DFT results

crystal; symmetry; case; functional; remark; result
TiN; Fm-3m; ordered alloy with Al on 1 of 8 Ti sites, neutral Ti7AlN8 cell of symmetry Fm-3m, in tension along [100], other stresses relaxed; r2SCAN; -; "strain energy (at 15% tensile strain) 197.9 meV/atom; strain energy (at 17.5% tensile strain) 244.0 meV/atom; strain energy (at 20% tensile strain) 288.6 meV/atom"
Ru(dmpd)2* → Ru(CH3C(CH)CHC(CH2)CH3)(dmpd)* + H* on Ru(0001) + 3.8 NH/nm²; -; 1.59 nm² cell, dmpd: 2,4-dimethylpentadienyl; harmonic transition-state theory on RPBE//rev-vdW-DF2; "may be too fast, as any rise to the separated fragments isn't counted; the reactant is unbound in this method, so this means little"; "log10 of the forward rate constant in s⁻¹ (200 °C) 11.0; log10 of the forward rate constant in s⁻¹ (300 °C) 11.5; log10 of the forward rate constant in s⁻¹ (400 °C) 11.9"
gaseous GaCp3⁻; -; doublet, anion of: tris(cyclopentadienyl)gallium; ωB97X-D3(BJ); -; "shortest Ga-C distance (center to ligand) 2.142 Å; longest Ga-C distance (center to ligand) 3.560 Å; Cp-Ga-Cp angle 107 degrees"
wurtzite Al0.67Sc0.33N(0001) thin-film capacitor with its top and bottom Mo(110) electrodes shorted together; -; 8 cation planes thick, ordered alloy with zigzag chains of the rarer cation, bcc Mo strained to fit the film, single domain, with In in place of all the outermost cations at its top interface, polarized away from the top interface, planes counted from the interface that the polarization points away from; r2SCAN+rVV10; "not checked against measurements; an interface reacted"; "mean cation Bader charge in cation plane 1 0.59 e; mean cation Bader charge in cation plane 2 2.22 e; mean cation Bader charge in cation plane 3 2.23 e; mean cation Bader charge in cation plane 4 2.23 e; mean cation Bader charge in cation plane 5 2.23 e; mean cation Bader charge in cation plane 6 2.23 e"
hydroxylated bixbyite Y2O3(111), with 3.1 bridging OH per nm²; -; "reaction O-H* + O-Y(MeCp)2* → (O)2Y(MeCp)* + MeCpH (later ligand exchange; following O-H* + Y(MeCp)3 → O-Y(MeCp)2* + MeCpH; the grafted Y is bonded to one O and one OH of the surface), in-plane supercell area of 1.94 nm²"; HSE06-D3(BJ)//r2SCAN+rVV10; r2SCAN+rVV10 missed its lab check on barriers; reverse barrier (from the adsorbed products) 0.23 eV
the reaction RhH(CO)4* → RhH(CO)3* + CO* on Rh(111) precovered with 9.9 H per nm²; -; 1.01 nm² cell; optB88-vdW//rev-vdW-DF2; "the same calculation in rev-vdW-DF2 missed its lab check on clean surfaces' barriers; an adsorbed state may be short-lived; it may split as it lands"; activation barrier from the adsorbed reactant 0.00 eV
amorphous In-Ga oxide (In:Ga = 2:1); -; "In atom (bonded to 6 O; 3.01 Å from the defect) at an O vacancy with one H 4.3 Å away (charge -1; as H on metal; the missing O was bonded to 2 In and 1 Ga; the metals nearest to the vacant site are In at 1.8 Å, In at 2.0 Å, In at 2.2 Å, In at 2.3 Å and In at 3.8 Å)"; r2SCAN; "such values missed their lab check, which had only other elements; a learned potential made the glass; it may ionize in a larger cell; metals trap two of the electrons, and in HSE06 such forms are almost never as stable as charge +1"; "quadrupole coupling C_Q of ¹¹⁵In -238 MHz; field-gradient asymmetry η 0.67"
gaseous NbF4(NEtMe); -; name: (ethylmethylamido)tetrafluoroniobium; ωB97M-V without VV10//ωB97X-D3(BJ); -; dipole moment 4.85 D
low-density amorphous InGaZnO4 (4.75 g/cm³); -; "O atom (neighbours Ga at 1.88 Å (which has 4 O), Ga at 1.91 Å (4 O), In at 2.29 Å (5 O); 2.28 Å from the defect) at an O vacancy (charge +2; the missing O was bonded to 2 In and 1 Ga; nearest metals In at 1.9 Å, In at 2.5 Å, Ga at 2.7 Å, Ga at 3.4 Å and In at 3.8 Å)"; r2SCAN with half a core hole; "such values missed their lab check; a learned potential made the glass"; "shift of the onset of the O K-edge absorption (relative to the same atom without the defect) -0.82 eV; shift of the centroid of the O K-edge absorption (relative to the same atom without the defect) -0.59 eV"
Al4Sb3As; P-43m; B_i defect, alloy with ordered site occupancies; HSE06; "a lower state may be missing; this method missed its lab check"; "highest stable charge 1 e; lowest stable charge -1 e"
OH-terminated α-Al2O3(0001) with a bridging-OH coverage of 15.3 per nm²; -; "reaction (O)2AlMe* + H2O → (O)2Al(OH)* + CH4 (co-reactant's ligand exchange; following O-H* + AlMe3 → O-AlMe2* + CH4 and then O-H* + O-AlMe2* → (O)2AlMe* + CH4; the grafted Al is bonded to two O and one OH of the surface), A = 1.37 nm² per surface cell"; transition-state theory on RPBE//r2SCAN+rVV10; r2SCAN+rVV10 missed its lab check on barriers; "log10 of the rate of crossing the barrier in s⁻¹ (from the gas at 1 Torr, per free site, 100 °C) -10.6; log10 of the rate of crossing the barrier in s⁻¹ (from the gas at 1 Torr, per free site, 200 °C) -8.0; log10 of the rate of crossing the barrier in s⁻¹ (from the gas at 1 Torr, per free site, 300 °C) -6.3; log10 of the rate of crossing the barrier in s⁻¹ (from the gas at 1 Torr, per free site, 400 °C) -5.1; log10 of the rate constant of crossing the barrier in s⁻¹ (from the adsorbed state, 100 °C) -3.0; log10 of the rate constant of crossing the barrier in s⁻¹ (from the adsorbed state, 200 °C) 0.2"
F-decorated O vacancy near the interface of amorphous HfO2 on amorphous SiO2 (interface model 2); -; 1.0 Å deep in a-HfO2, measured from interface 1; r2SCAN; "one site in one model; a lower structure may be missing; not checked against measurements"; "binding energy (positive if bound) relative to interstitial F 6.0 Å into the amorphous HfO2 (Fermi level at the VBM of amorphous HfO2) 2.25 eV; binding energy (positive if bound) relative to interstitial F 6.0 Å into the amorphous HfO2 (Fermi level at mid-gap of amorphous HfO2) 2.25 eV"